Compound	Space group	System	Theory	Remark	Result
an extra He atom in amorphous Ti35Si22N43	-	in one cell, at the highest saddle of the easiest endless path, with nearby atoms Si 1.95, N 1.97, N 1.99, Si 2.09, N 2.25, Ti 2.34, Ti 2.93 Å away	DFT-r2SCAN	a learned potential made the glass	q_Bader(He) -0.09 e; partial atomic volume Ω_He (rough estimate) 4.5 Å3; change in total magnetic moment of the supercell when He is added 0.47 Bohr magnetons; greatest distance moved by a host atom (one of the nitrogen atoms) 0.40 Å
SnO2 in non-crystalline form	-	one He atom, at one cell's bottleneck, in a ring of 5 Sn and 5 O atoms, centred 1.83 Å from the nearest atom of the undisturbed glass, closest contact He to O 2.13 Å, at the transition state	r2SCAN+rVV10	a learned potential made the glass	q_Bader(He) -0.04 e; maximum host-atom displacement 0.34 Å; deformation energy of the glass 0.24 eV
Ta	P42/mnm	He trapped at a vacancy, the lowest of the inequivalent Ta sites, He next to 2 Ta	DFT-r2SCAN	-	He Bader charge -0.12 e; volume of the He atom's Bader basin 5.6 Å3